L1₁-ordered PtCu; AM05; resistivity times mean free path, ρλ (in the basal plane): 6.510 10⁻¹⁶ Ω m²; resistivity times mean free path, ρλ (along c): 14.38 10⁻¹⁶ Ω m²
B2 RuAl, -0.75% (111) biaxial strain; DFT (r2SCAN); resistivity times mean free path, ρλ (in the basal plane): 5.478 10⁻¹⁶ Ω m²; resistivity times mean free path, ρλ (along c): 5.599 10⁻¹⁶ Ω m²; energy relative to the unstrained cell: 2.113 meV/atom; mean in-plane stress, positive in tension: -3.439 GPa
C11b Hf2Cu; DFT (PBEsol); resistivity times mean free path, ρλ (in the basal plane): 15.10 10⁻¹⁶ Ω m²; resistivity times mean free path, ρλ (along c): 23.52 10⁻¹⁶ Ω m²
CsCl-type MgLa, uniaxially strained by -2% along [001]; DFT (r2SCAN); resistivity times mean free path, ρλ (in the basal plane): 15.04 10⁻¹⁶ Ω m²; resistivity times mean free path, ρλ (along c): 15.68 10⁻¹⁶ Ω m²; energy relative to the unstrained cell: 0.889 meV/atom; uniaxial stress, positive in tension: -0.482 GPa
VTiC (space group R3m), on the lattice of ZrTiC; DFT (PBEsol); resistivity times mean free path, ρλ (in the basal plane): 9.293 10⁻¹⁶ Ω m²; resistivity times mean free path, ρλ (along c): 9.669 10⁻¹⁶ Ω m²
TiNb2N3 (space group No. 187); DFT (PBEsol); resistivity times mean free path, ρλ (in the basal plane): 14.32 10⁻¹⁶ Ω m²; resistivity times mean free path, ρλ (along c): 109.5 10⁻¹⁶ Ω m²; Poisson's ratio (Hill average): 0.237; longitudinal speed of sound in a polycrystal: 8.855 km/s; transverse speed of sound in a polycrystal: 5.199 km/s; elastic Debye temperature: 789.0 K
Hf2Pd (space group No. 139), same cell size and shape as Hf2Cu; DFT (r2SCAN); resistivity times mean free path, ρλ (in the basal plane): 12.92 10⁻¹⁶ Ω m²; resistivity times mean free path, ρλ (along c): 9.730 10⁻¹⁶ Ω m²
B2 YZn (space group No. 221), uniaxially strained by +1.5% along [001]; DFT (PBEsol); resistivity times mean free path, ρλ (in the basal plane): 11.45 10⁻¹⁶ Ω m²; resistivity times mean free path, ρλ (along c): 9.840 10⁻¹⁶ Ω m²; energy relative to the unstrained cell: 0.696 meV/atom; uniaxial stress, positive in tension: 0.743 GPa
face-centered cubic Ir, uniaxially strained by +2.4% along [001]; DFT (r2SCAN); resistivity times mean free path, ρλ (in the basal plane): 3.862 10⁻¹⁶ Ω m²; resistivity times mean free path, ρλ (along c): 3.619 10⁻¹⁶ Ω m²; energy relative to the unstrained cell: 12.53 meV/atom; uniaxial stress, positive in tension: 11.65 GPa
rock-salt TaC (space group Fm-3m), +1.6% biaxial strain in the (001) plane; DFT (r2SCAN); resistivity times mean free path, ρλ (in the basal plane): 7.162 10⁻¹⁶ Ω m²; resistivity times mean free path, ρλ (along c): 7.013 10⁻¹⁶ Ω m²; energy relative to the unstrained cell: 13.40 meV/atom; mean in-plane stress, positive in tension: 11.85 GPa
γ-TiAl (space group P4/mmm), +3% biaxial strain in the (001) plane; optB88-vdW; resistivity times mean free path, ρλ (in the basal plane): 8.296 10⁻¹⁶ Ω m²; resistivity times mean free path, ρλ (along c): 11.60 10⁻¹⁶ Ω m²; mean in-plane stress, positive in tension: 4.278 GPa
TaWMoN3 (space group P3m1); DFT (PBEsol); resistivity times mean free path, ρλ (in the basal plane): 7.641 10⁻¹⁶ Ω m²; resistivity times mean free path, ρλ (along c): 10.16 10⁻¹⁶ Ω m²; Poisson's ratio (Hill average): 0.288; longitudinal speed of sound in a polycrystal: 6.769 km/s; transverse speed of sound in a polycrystal: 3.693 km/s; elastic Debye temperature: 565.2 K
AlB2-type ScB2; DFT (PBEsol); resistivity times mean free path, ρλ (in the basal plane): 9.091 10⁻¹⁶ Ω m²; resistivity times mean free path, ρλ (along c): 10.90 10⁻¹⁶ Ω m²
beta-brass (CuZn), -2% (111) biaxial strain; DFT (PBEsol); resistivity times mean free path, ρλ (in the basal plane): 6.948 10⁻¹⁶ Ω m²; resistivity times mean free path, ρλ (along c): 7.021 10⁻¹⁶ Ω m²; energy relative to the unstrained cell: 9.161 meV/atom; mean in-plane stress, positive in tension: -6.505 GPa
hexagonal WC (space group No. 187), uniaxially strained by -2.4% along [0001]; DFT (PBEsol); resistivity times mean free path, ρλ (in the basal plane): 19.32 10⁻¹⁶ Ω m²; resistivity times mean free path, ρλ (along c): 31.50 10⁻¹⁶ Ω m²; energy relative to the unstrained cell: 17.88 meV/atom; uniaxial stress, positive in tension: -23.39 GPa
TaSiB2 (space group R-3m), on the lattice of TaSiC2; DFT (r2SCAN); resistivity times mean free path, ρλ (in the basal plane): 5.976 10⁻¹⁶ Ω m²; resistivity times mean free path, ρλ (along c): 6.451 10⁻¹⁶ Ω m²